Calculations on SiGeO4 (space group Cmmm) with DFT (PBEsol) yield a harmonic mean of the directional hole effective masses of 1.254 m_0.
Calculations on AlAsSiS (space group P3m1) with rev-vdW-DF2 yield a harmonic mean of the directional hole effective masses of 0.424 m_0.
With DFT (PBEsol), we obtain for PbGeSi4N8 (space group I-4) a harmonic mean of the directional hole effective masses of 1.425 m_0.
With r2SCAN+D3(BJ), we obtain for C7H5P (space group Pc) (remark: doubtful) a harmonic mean of the directional hole effective masses of 2.600 m_0.
Experiment gives unstrained ZnTe (F-43m) a hole mass of 0.65 m_e (298 K). Calculations on ZnTe (+3.38% [110]/[001] shear strain) with SG4 yield a harmonic mean of the directional hole effective masses of 0.199 m_0, a strain energy Es of 3.079 meV atom⁻¹ and a shear component of the stress tensor of 1.054 GPa.
With r2SCAN meta-GGA, we obtain for PbAs2S4 (space group R-3m) a harmonic mean of the directional hole effective masses of 0.508 m_0.
With HSE06+D3, we obtain for C18H8N4O2 (space group C2/m) (at 1.5 GPa) (remark: doubtful) a harmonic mean of the directional hole effective masses of 1.686 m_0.
With DFT (PBEsol), we obtain for HfGeO4 (space group I4_1/amd) a harmonic mean of the directional hole effective masses of 2.369 m_0, a polycrystalline shear modulus in the Voigt-Reuss-Hill approximation of 89.65 GPa, a modulus of elasticity (Hill average) of 235.8 GPa, an elastic modulus C11 of 374.6 GPa and an elastic modulus C12 of 80.57 GPa.
With MVS, we obtain for cubic TaPb2ScO6 (space group Fm-3m) (at 3 GPa) a harmonic mean of the directional hole effective masses of 0.457 m_0.
Calculations on C7H10NO5P (space group P-1) (at 2 GPa) with N12 yield a harmonic mean of the directional hole effective masses of 1.981 m_0.
With WC, we obtain for Al3InSbAs3 (space group P3m1) a harmonic mean of the directional hole effective masses of 0.189 m_0.
Calculations on Sn2RbCsO3 (space group R-3m) with WC yield a harmonic mean of the directional hole effective masses of 0.230 m_0.
With rev-vdW-DF2, we obtain for ScB3N4 (space group Cm) (remark: doubtful: the gap is so narrow that the bands may be inverted) a harmonic mean of the directional hole effective masses of 0.477 m_0.
With GLLB-SC, we obtain for AlMg2NaSeS3 (space group Cm) (remark: doubtful) a harmonic mean of the directional hole effective masses of 2.019 m_0.
Calculations on Mg6GeO8 (space group Fm-3m) (biaxial ε∥ = -0.8%, (001) plane) with r2SCAN meta-GGA (remark: doubtful) yield a harmonic mean of the directional hole effective masses of 1.550 m_0.
Calculations on ordered WTe0.25S1.75 (space group R3m) with rev-vdW-DF2 yield a harmonic mean of the directional hole effective masses of 0.834 m_0.